Task: estimate the DFT (PBEsol) result for MgZnGeO4 (#74).
Answer: average nearest-neighbor distance around Zn (CN = 6) 2.092 Å

Q: What does HSE06 hybrid DFT give for Na4MgZnCl4Br4 (#71)?
A: The average nearest-neighbor distance around Zn (CN = 6) is 2.604 Å.

Q: What does r2SCAN meta-GGA give for MgZnHf4O10 (#38)?
A: The average nearest-neighbor distance around Zn (CN = 6) is 2.183 Å.

Q: What does HSE06 hybrid DFT give for Cs2MgZnTl2F8 (#38)?
A: The average nearest-neighbor distance around Zn (CN = 6) is 2.076 Å.

Q: What does DFT (PBEsol) give for Pb3Zn2Sn3S8 (#8)?
A: The average nearest-neighbor distance around Zn (CN = 6) is 2.750 Å.